Compound & Symmetry & Method & Spectral width of the hyperbolic region [eV] & CIE 1976 a,b chroma & Lightness L* & Redness (a*) & Colour coordinate b* & Minimum plasma frequency over polarization directions [eV] \\
\hline
NbPtGe & Pnma & DFT (r2SCAN) & 0.00 & 2 & 77 & 0.00 & 2 & 2.62 \\